[the study of a defect (r2SCAN+rVV10, against HSE06's band edges)] beta-tin monoselenide, point defect Hᵢ: defect's formation energy in mid-gap, under the growth that favours it = 1.66 eV
[the study of a defect (r2SCAN, against HSE06's band edges)] weberite-type Y₃TaO₇ (C222₁), point defect Hᵢ: defect's formation energy in mid-gap, under the growth that favours it = 0.77 eV
[the study of a defect (r2SCAN+rVV10, against HSE06's band edges, with one trapped carrier's self-interaction removed)] trigonal Mg₃Se₂S (P3̄m1), point defect Li_Mg: defect's formation energy in mid-gap, under the growth that favours it = -0.34 eV
[the study of a defect (r2SCAN+rVV10, against HSE06's band edges)] orthorhombic GaAl₄Sb₅ (Cmc2₁), point defect Hᵢ: defect's formation energy in mid-gap, under the growth that favours it = 1.59 eV
[the study of a defect (r2SCAN, against HSE06's band edges, with one trapped carrier's self-interaction removed)] schafarzikite-type MgSb₂O₄, point defect Sn_Sb: defect's formation energy in mid-gap, under the growth that favours it = 1.28 eV, peak energy of the acceptor's emission = 1.15 eV
[the study of a defect (r2SCAN, against HSE06's band edges)] sulvanite-type copper tantalum sulfide, point defect Vac_Cu: defect's formation energy in mid-gap, under the growth that favours it = -0.07 eV
[the study of a defect (r2SCAN, against HSE06's band edges, with one trapped carrier's self-interaction removed)] KMg3AsTe2 (P63/mmc), Li on Mg's site: defect's formation energy in mid-gap, under the growth that favours it = 0.23 eV
[the study of a defect (r2SCAN, against HSE06's band edges, with one trapped carrier's self-interaction removed)] monoclinic Ba₃PtZrSe₂S₄ (Cc), point defect K_Ba: defect's formation energy in mid-gap, under the growth that favours it = 0.07 eV
[the study of a defect (r2SCAN, against HSE06's band edges)] orthorhombic lead aluminate (PbAl₂O₄) (Ama2), point defect N_O: defect's formation energy in mid-gap, under the growth that favours it = 3.21 eV
[the study of a defect (r2SCAN, against HSE06's band edges)] cubic Lu₃BiS₆ (Ia3̄), point defect Fe_Lu: defect's formation energy in mid-gap, under the growth that favours it = 0.88 eV
[the study of a defect (r2SCAN+rVV10, against HSE06's band edges, with one trapped carrier's self-interaction removed)] Cd3GeTe4 (I-42m), interstitial H: defect's formation energy in mid-gap, under the growth that favours it = 0.76 eV
[the study of a defect (r2SCAN, against HSE06's band edges)] cubic Tl₂Si₂O₅ (Fm3̄m), point defect N_O: defect's formation energy in mid-gap, under the growth that favours it = 3.07 eV
[the study of a defect (r2SCAN+rVV10, against HSE06's band edges)] Sn2SeS (P21/m), interstitial H: defect's formation energy in mid-gap, under the growth that favours it = 1.54 eV
[the study of a defect (r2SCAN, against HSE06's band edges, with one trapped carrier's self-interaction removed)] cubic Sr₃SbBr₃ (Pm3̄m), point defect Se_Br: defect's formation energy in mid-gap, under the growth that favours it = 0.80 eV
[the study of a defect (r2SCAN+rVV10, against HSE06's band edges)] HgSn7S8 (Pmc21), interstitial H: defect's formation energy in mid-gap, under the growth that favours it = 0.89 eV
[the study of a defect (r2SCAN, against HSE06's band edges)] orthorhombic Sr₂Al₂S₅ (Cmcm), point defect Fe_Al: defect's formation energy in mid-gap, under the growth that favours it = 0.15 eV